crystal	space group	case	functional	result	expt.
tetragonal Co2LuBGe	I4mm, tetragonal	on the lattice of LaCo2BGe	MS2	mean density of states in a window of roughly ±0.2 eV centred on E_F 0.527 states/eV per atom	-
MnFeB2	Amm2	-	DFT-PBEsol	mean density of states in a window of roughly ±0.2 eV centred on E_F 0.561 states/eV per atom; avg. Fermi velocity v_F 2.919 10⁵ m/s; spin polarization near E_F -30.18 %; largest atomic spin magnetic moment 1.594 μB	-
Li3ScAs2	P-3m1	-	DFT-r2SCAN	mean density of states in a window of roughly ±0.2 eV centred on E_F 0.030 states/eV per atom	-
rhombohedral Ni3IrY2	R-3m, rhombohedral	-	AM05	mean density of states in a window of roughly ±0.2 eV centred on E_F 0.906 states/eV per atom	-
TiIrRhCu	F-43m	-	DFT-HSE06	mean density of states in a window of roughly ±0.2 eV centred on E_F 0.462 states/eV per atom; avg. Fermi velocity v_F 5.980 10⁵ m/s	-
rhombohedral Al3WHf2	R-3m, rhombohedral	-	DFT-r2SCAN	mean density of states in a window of roughly ±0.2 eV centred on E_F 0.573 states/eV per atom	-
tetragonal CuZn2	P4/nmm, tetragonal	-2.4% biaxial strain in the (001) plane	TPSS	mean density of states in a window of roughly ±0.2 eV centred on E_F 0.219 states/eV per atom	-
rhombohedral InAl3AsBi3	R3m, rhombohedral	on the lattice of InAl3AsSb3	DFT-r2SCAN	mean density of states in a window of roughly ±0.2 eV centred on E_F 0.039 states/eV per atom	-
tetragonal InAu5Ge	P4/mmm, tetragonal	-	DFT-r2SCAN	mean density of states in a window of roughly ±0.2 eV centred on E_F 0.323 states/eV per atom	-
trigonal GaTaTiC	P-3m1, trigonal	+3% biaxial strain in the (0001) plane	optB88-vdW	mean density of states in a window of roughly ±0.2 eV centred on E_F 0.350 states/eV per atom; strain energy E_s 24.98 meV atom⁻¹; ⟨σ_∥⟩ (tension positive) 8.999 GPa	-
tetragonal Ga2Ti6C	P4/mmm, tetragonal	-	DFT-r2SCAN	mean density of states in a window of roughly ±0.2 eV centred on E_F 0.946 states/eV per atom	-
monoclinic WOBr3	C2/m, monoclinic	-2% uniaxial strain along [100]	DFT-r2SCAN	mean density of states in a window of roughly ±0.2 eV centred on E_F 0.864 states/eV per atom	-
tetragonal Mn2B	I4/mcm, tetragonal	-	AM05	mean density of states in a window of roughly ±0.2 eV centred on E_F 0.795 states/eV per atom	-
Ti3Zr3Au2	R32	-	WC	mean density of states in a window of roughly ±0.2 eV centred on E_F 1.034 states/eV per atom	-
fluorite-type CoSi2	-	-1% biaxial strain in the (111) plane	r2SCAN+rVV10	mean density of states in a window of roughly ±0.2 eV centred on E_F 0.320 states/eV per atom; avg. Fermi velocity v_F 7.841 10⁵ m/s; unscreened plasma energy averaged over polarisation directions 6.632 eV; Drude plasma frequency for light polarized in the basal plane 6.662 eV; Drude ħω_p (c-axis component) 6.570 eV; direction-averaged ρλ 9.239 10⁻¹⁶ Ω m²	unstrained CoSi2 (Fm-3m): plasma energy = 5.8 eV (optical)
tetragonal WCu3As2	P-4m2, tetragonal	on the lattice of CrCu3As2	DFT-PBEsol	mean density of states in a window of roughly ±0.2 eV centred on E_F 0.287 states/eV per atom	-